At the PBEsol on HSE06 geometries level, a complex of a F-on-O substitution and a H interstitial defect (F<sub>O</sub>–H<sub>i</sub>) in m-ZrO<sub>2</sub> (charge +1, spin 1/2, on the O site with 3 Zr at a mean 2.09 Å, about C1 symmetry, nucleus: Zr with 7 O at 2.08 to 2.25 Å, 3.25 Å from the atom with the most spin) (remark: hardly checked against measurements for such a metal; this charge is never the stable one; the orbital term is left out, and may be large; the isotropic part lacks core polarization) shows an anisotropic component (A∥ − A<sub>iso</sub>)/2 of the ⁹¹Zr hyperfine tensor of -5.16 MHz.